DFT results

Calculations on TaNbMo2S7Se [Cm] with r2SCAN+D3(BJ) yield an enthalpy of formation of -1.11 eV per atom.
Calculations on V3C [Pmmn] with TM (remark: doubtful: it includes the strain energy of another functional's geometry) yield an enthalpy of formation of -0.36 eV per atom.
Calculations on tetragonal Fe5PtPdNi3 [P4mm] with HSE (remark: doubtful: it includes the strain energy of another functional's geometry) yield an enthalpy of formation of -0.24 eV per atom.
Calculations on orthorhombic Ir4AgRh2 [Amm2] with BEEF-vdW (remark: doubtful: it includes the strain energy of another functional's geometry) yield an enthalpy of formation of 0.19 eV per atom.
With r2SCAN-L, we obtain for monoclinic Ti2Zr2Se7Te [Pm] (remark: doubtful: it includes the strain energy of another functional's geometry) an enthalpy of formation of -1.30 eV per atom.
With r²SCAN, we obtain for orthorhombic Zr3Pd2Pt2As4 [Fmm2] an enthalpy of formation of -0.88 eV per atom.
With DFT-LDA, we obtain for triclinic MnAsSeS3 [P-1] (remark: doubtful: it includes the strain energy of another functional's geometry) an enthalpy of formation of -0.41 eV per atom.
Calculations on tetragonal Mg2ZrTiNi4Bi4 [I-4] with r²SCAN yield an enthalpy of formation of -0.37 eV per atom.
With BEEF-vdW, we obtain for monoclinic Ag4Cu [C2/m] (remark: doubtful: it includes the strain energy of another functional's geometry) an enthalpy of formation of 0.06 eV per atom.
Calculations on monoclinic Hf3N4 [C2/m] with GGA-PBEsol yield an enthalpy of formation of -1.74 eV per atom.
With r²SCAN, we obtain for triclinic HfTi3CN2 [P1] an enthalpy of formation of -1.42 eV per atom.
Calculations on tetragonal Sc2HfZrRh12 [I4/mmm] with GGA-PBEsol yield an enthalpy of formation of -0.66 eV per atom.
With PET-OMat-S+D3(BJ) (machine-learned potential), we obtain for monoclinic CsAuSe3 [C2/c] an enthalpy of formation of -0.47 eV per atom.
Calculations on monoclinic SnPb5SeS5 [Pm] with r2SCAN-L (remark: doubtful: it includes the strain energy of another functional's geometry) yield an enthalpy of formation of -0.65 eV per atom.
Calculations on KAgInCl6 [C2] with TM (remark: doubtful: it includes the strain energy of another functional's geometry) yield an enthalpy of formation of -1.15 eV per atom.
With HSE, we obtain for cubic SrAuBi [F-43m] (remark: doubtful: it includes the strain energy of another functional's geometry) an enthalpy of formation of -0.76 eV per atom.
With PET-OMat-S (machine-learned potential), we obtain for tetragonal BeAg2SnSe4 [I-4] an enthalpy of formation of -0.38 eV per atom.
With GGA-PBEsol, we obtain for Ti6Ir7Al16 [Fm-3m] an enthalpy of formation of -0.76 eV per atom.
With r²SCAN, we obtain for rhombohedral Sc4Zn3Si [R-3m] an enthalpy of formation of -0.50 eV per atom.
Calculations on orthorhombic Sc6Ir5Pt [Cmmm] with mBEEF (remark: doubtful: it includes the strain energy of another functional's geometry) yield an enthalpy of formation of -1.08 eV per atom.
With r²SCAN, we obtain for trigonal RuIr [P-3m1] an enthalpy of formation of -0.02 eV per atom.
Calculations on MgZn5STe2Se3 [Pm] with r²SCAN yield an enthalpy of formation of -0.85 eV per atom.
With PBEsol+D3, we obtain for MgZnHg2STe3 [Amm2] an enthalpy of formation of -0.32 eV per atom.
Calculations on trigonal Rb6TeSe5 [P31m] with SevenNet-0+D3(BJ) (machine-learned potential) (remark: doubtful: it relaxed to a cell whose proportions differ from the given one's by over 8%) yield an enthalpy of formation of -0.97 eV per atom.
With TM, we obtain for TaSn3S2Se6 [P2/m] (remark: doubtful: it includes the strain energy of another functional's geometry) an enthalpy of formation of -0.54 eV per atom.
With PET-OMAD-S (machine-learned potential), we obtain for rhombohedral Al2PAs [R-3m] an enthalpy of formation of -0.30 eV per atom.
Calculations on orthorhombic ZrCuSi [Pnma] with GGA-PBEsol yield an enthalpy of formation of -0.74 eV per atom.
Calculations on La5GaSe4 [I4/m] with MACE-MPA-0 (machine-learned potential) yield an enthalpy of formation of -1.74 eV per atom.
Calculations on orthorhombic Ta2NbW3 [Cmmm] with GGA-PBEsol yield an enthalpy of formation of -0.08 eV per atom.
Calculations on WRu2Si [P4/mmm] with DFT-LDA (remark: doubtful: it includes the strain energy of another functional's geometry) yield an enthalpy of formation of -0.38 eV per atom.
With optB88-vdW, we obtain for tetragonal Ca4GeTeSe4 [I4/m] (remark: doubtful: it includes the strain energy of another functional's geometry) an enthalpy of formation of -1.79 eV per atom.
Calculations on orthorhombic ScAlN2 [Pmc21] with r²SCAN (remark: doubtful: it relaxed to a cell whose proportions differ from the given one's by over 8%) yield an enthalpy of formation of -1.75 eV per atom.